r²SCAN+U run on triclinic Fe2B2O5 (space group P-1), (10-1) surface plane, top layer O, then Fe, B and O finished: position of filled surface states above the valence band edge = 0.12 eV, empty surface state depth below EC = 0.19 eV, tensile surface stress τ averaged over in-plane directions = 0.4 N/m
r²SCAN run on tetragonal SrMn2As2 (space group I4/mmm), (101) surface plane, top layer As, then Mn finished: position of filled surface states above the valence band edge = 0.11 eV, tensile surface stress τ averaged over in-plane directions = 0.2 N/m
r²SCAN run on rhombohedral BaZn(CO3)2 (space group R-3), (0001) surface plane, top layer a half layer of Zn, then CO3 finished: position of filled surface states above the valence band edge = 0.12 eV, tensile surface stress τ averaged over in-plane directions = 1.0 N/m
r²SCAN+U run on monoclinic CrSb(PO4)2 (space group P21/m), (001) surface plane, top layer O, then P finished: position of filled surface states above the valence band edge = 0.60 eV, tensile surface stress τ averaged over in-plane directions = 0.7 N/m
r²SCAN+rVV10 run on triclinic C14H18O12S2Zn (space group P-1), (10-1) surface plane, top layer O (out of CH2O2S), then H2O (out of H4O), 2 H (out of H4O), CH2OS (out of CH2O2S) and C finished: position of filled surface states above the valence band edge = 0.64 eV, tensile surface stress τ averaged over in-plane directions = 0.4 N/m
r²SCAN+rVV10 run on tetragonal CuInSiTe4 (space group I-4), (100) surface plane, top layer a half layer of Te, then a half layer of Te and CuInSi finished: position of filled surface states above the valence band edge = 0.21 eV, tensile surface stress τ averaged over in-plane directions = -0.1 N/m
r²SCAN run on tetragonal Ca3Ti2O7 (space group I4/mmm), (100) surface plane, top layer Ca3Ti2O7, then Ca3Ti2O7 finished: position of filled surface states above the valence band edge = 0.46 eV, tensile surface stress τ averaged over in-plane directions = 1.2 N/m
r²SCAN run on MgAlO(PO4) (space group P21/c), (010) surface, ending in O over O and AlO finished: position of filled surface states above the valence band edge = 0.73 eV, empty surface state depth below EC = 0.23 eV, tensile surface stress τ averaged over in-plane directions = 0.4 N/m
r²SCAN run on tetragonal Ba3ZnON2 (space group P4/mmm), (110) surface plane, top layer Ba3ZnON2, then Ba3ZnON2 finished: position of filled surface states above the valence band edge = 0.24 eV, tensile surface stress τ averaged over in-plane directions = 0.9 N/m
r²SCAN run on monoclinic YBiO4 (space group C2/c), (021) surface plane, top layer a half layer of O, then O, a half layer of O and O finished: position of filled surface states above the valence band edge = 0.47 eV, tensile surface stress τ averaged over in-plane directions = 1.2 N/m
r²SCAN run on tetragonal NaS2 (space group I-42d), (110) surface plane, top layer S, then 2 S finished: position of filled surface states above the valence band edge = 0.42 eV, tensile surface stress τ averaged over in-plane directions = 0.0 N/m
r²SCAN run on rhombohedral LiNbF6 (space group R-3), (10-14) surface plane, top layer a half layer of F, then a half layer of F and LiNbF2 finished: position of filled surface states above the valence band edge = 0.52 eV, empty surface state depth below EC = 0.14 eV, tensile surface stress τ averaged over in-plane directions = 0.1 N/m
r²SCAN+rVV10 run on monoclinic Al(OH)2Br·2H2O (space group C2/c), (110) surface plane, top layer H, then Br finished: position of filled surface states above the valence band edge = 0.53 eV, tensile surface stress τ averaged over in-plane directions = 0.6 N/m
r²SCAN run on trigonal CaAs2O6 (space group P-31m), (10-10) surface plane, top layer a half layer of CaO2, then As finished: position of filled surface states above the valence band edge = 0.73 eV, empty surface state depth below EC = 0.11 eV, tensile surface stress τ averaged over in-plane directions = 0.2 N/m
r²SCAN+U run on monoclinic BaV3O8 (space group P21/m), (10-1) surface plane, top layer O, then V, O, 2 O and VO2 finished: position of filled surface states above the valence band edge = 0.78 eV, tensile surface stress τ averaged over in-plane directions = -0.2 N/m
r²SCAN+U run on mawbyite (PbFe2(AsO4)2(OH)2), (20-1) surface plane, top layer O, then O, As, H and O finished: position of filled surface states above the valence band edge = 0.12 eV, tensile surface stress τ averaged over in-plane directions = 0.3 N/m
r²SCAN run on β-NH4LiSO4 (space group Pna21), (110) surface plane, top layer O, then 2 H finished: position of filled surface states above the valence band edge = 0.39 eV, empty surface state depth below EC = 0.16 eV, tensile surface stress τ averaged over in-plane directions = 0.0 N/m
r²SCAN run on tetragonal Cu[B(OH)4]Cl (space group P4/n), (102) surface plane, top layer a half layer of H, then O (out of OH), a half layer of Cu2O2H2Cl2, H (out of OH), BO, O, a half layer of H and 2 H finished: position of filled surface states above the valence band edge = 0.14 eV, empty surface state depth below EC = 0.66 eV, tensile surface stress τ averaged over in-plane directions = 0.2 N/m
r²SCAN+U run on columbite-type NiV2O6, (010) surface plane, top layer 2 O, then 4 O finished: position of filled surface states above the valence band edge = 0.18 eV, tensile surface stress τ averaged over in-plane directions = -0.9 N/m
r²SCAN run on Sc2Mo3O12 (space group Pbcn), (010) surface, ending in 4 O over Mo and 2 Mo finished: position of filled surface states above the valence band edge = 1.81 eV, tensile surface stress τ averaged over in-plane directions = 0.1 N/m
r²SCAN run on monoclinic Ba2Cu2ThS5 (space group C2/m), (001) surface plane, top layer a half layer of S, then BaS finished: position of filled surface states above the valence band edge = 0.26 eV, tensile surface stress τ averaged over in-plane directions = 0.3 N/m
r²SCAN run on triclinic CaCO3 (space group P-1), (10-1) surface plane, top layer 2 O, then C finished: position of filled surface states above the valence band edge = 0.47 eV, tensile surface stress τ averaged over in-plane directions = 0.5 N/m
r²SCAN run on α-Ga4GeO8, (001) surface plane, top layer O, then Ga finished: position of filled surface states above the valence band edge = 1.28 eV, empty surface state depth below EC = 0.18 eV, tensile surface stress τ averaged over in-plane directions = 2.5 N/m
r²SCAN+U run on Cs2CoO3 (space group Cmce), (010) surface, ending in Cs over O finished: position of filled surface states above the valence band edge = 0.14 eV, tensile surface stress τ averaged over in-plane directions = 0.6 N/m